First-principles data

Q: What does r2SCAN+rVV10 with HSE06 band edges give for Ni(001) on CaSnO3(001) (orthorhombic perovskite structure)?
A: The Schottky barrier Φ_n is 0.847 eV.

Task: estimate the r2SCAN+rVV10 result for F-43m TiPtSn(110) on P31c Si3N4(10-10).
Answer: interfacial work of separation 2.58 J m-2, minimum atom–atom distance between film and substrate 1.90 Å and interfacial dipole shift -1.95 eV

Q: What does HSE06 with r2SCAN's spin-orbit shift give for 1L-MoSSe/1L-MoS2?
A: The calculated E_g(MoS2) is 2.07 eV and the calculated E_g(MoSSe) is 1.94 eV.

Q: What does r2SCAN+rVV10 give for R-3c Ga2O3(0001) on R-3m Ca2PI(0001)?
A: The interfacial work of separation is 0.255 J m-2, the minimum atom–atom distance between film and substrate is 2.83 Å and the interfacial dipole shift is 0.962 eV.

Task: estimate the r2SCAN+rVV10 result for tetragonal Sn(110) on top of monoclinic NbSb2(20-1), lattice match 2.
Answer: interfacial work of separation 1.23 J m-2, minimum atom–atom distance between film and substrate 2.85 Å and contact potential difference -0.296 eV

Task: estimate the r2SCAN+rVV10 result for cubic SrHg(100) on top of tetragonal CsN3(100).
Answer: minimum atom–atom distance between film and substrate 2.69 Å and interfacial dipole shift 1.68 eV

Q: What does r2SCAN+rVV10 with HSE06 band edges give for tetragonal AgIn5Se8(001) with a cubic Pd3Sn(100) overlayer (remark: this method failed a lab check: a barrier's change between two metals on one substrate)?
A: The Schottky barrier Φ_n is 0.450 eV and the Schottky barrier Φ_p is 0.731 eV.

Q: What does HSE06 + spin-orbit coupling give for CdS0.1875Se0.8125/InP0.75Sb0.25 on GaSb(110)?
A: The valence band offset of CdS0.1875Se0.8125 with respect to InP0.75Sb0.25 is -0.926 eV, the calculated E_g(CdS0.1875Se0.8125) is 1.44 eV and the calculated E_g(InP0.75Sb0.25) is 0.547 eV.